r2SCAN predicts that a neutral As antisite on the In site in lanthanum indium arsenide (La5In2As) [#140] (relative to the pure elements, supercell of 32 atoms) has a formation enthalpy of -1.56 eV. PET-MAD-S 1.6 (machine-learned potential) gives CuAgHgSnTe4 [#5] an energy relative to the composition-weighted average of Cu2HgSnTe4 and Ag2HgSnTe4 in their I-42m forms of -2.578 meV per atom. HISS gives a (100)-oriented surface of cobalt vanadium oxide (CoVO4) [#63] (film thickness 8.1 Å) a calculated band gap Eg of 3.24 eV. HSE03 predicts that cotunnite-type EuCl2(010) (film thickness 6.6 Å) has a net magnetization of 2.33 μB/atom.